DFT results

With r2SCAN meta-GGA, we obtain for Cs2CdGe3S8 [P212121, orthorhombic] an enthalpy of formation of -0.84 eV per atom.
Calculations on double perovskite Ba2EuSbO6 with PBE+D3 yield an enthalpy of formation of -2.57 eV per atom.
With r2SCAN meta-GGA, we obtain for double perovskite Ba2YTaO6 [Fm-3m, cubic] an enthalpy of formation of -3.48 eV per atom.
Calculations on PrAlO3 [R-3c] with BEEF-vdW yield an enthalpy of formation of -3.27 eV per atom.